Simulation summary

Cd4SeS2Te (Pm, monoclinic)
functional: HSE06
formation energy: -0.71 eV atom⁻¹

VPd2Cu (I4/mmm)
functional: r²SCAN
formation energy: -0.24 eV atom⁻¹

Pb2CdO2ICl (Cm)
functional: optPBE-vdW
formation energy: -1.28 eV atom⁻¹

Ag8ScZr (P4/m, tetragonal)
functional: MACE-MPA-0 (machine-learned potential)
formation energy: -0.10 eV atom⁻¹